compound  symmetry  case  observed  functional  electron effective mass [mₑ]
RbCuMnS2  I-4m2  +1% biaxial strain in the (100) plane, other dimensions held  -  DFT (PBEsol)  0.87
Ba2ZrSnO6  P4/mmm  on the lattice of Pb2ZrSnO6  -  mBJ  0.36
Pb2ZrSnO6  Amm2  -  -  DFT (PBEsol)  0.33
B3 ZnO  -  -1.5% biaxial strain in the (111) plane  unstrained ZnO (phase not stated): electron mass = 0.24 m_e (single crystal, bare mass, magnetic field perpendicular to c, cyclotron resonance)  r2SCAN meta-GGA  0.18